First-principles data

DD-r2SCAN gives an Au–Ga defect pair (Au_Si–Ga_Si) in diamond cubic elemental silicon (Fd-3m) (spin state with total moment 2 μB for defect charge 0 and 1 μB for defect charge -1) (remark: the spin is unsure; such barriers missed their lab check, and real ones can be far lower) an electron capture barrier from Marcus theory (initial charge state 0) of 0.21 eV and a Marcus-theory energy barrier to hole capture, initial charge -1 of 0.50 eV.

DD-r2SCAN predicts that a Br-for-O substitution (Br_O) in bixbyite diindium trioxide (spin state with total moment 0 μB for defect charge +3 and 1 μB for defect charge +2) (remark: the host also self-traps holes; from an extrapolated curve; such barriers missed their lab check, and real ones can be far lower) has a Marcus-theory energy barrier to hole capture, initial charge +2 of 0.26 eV.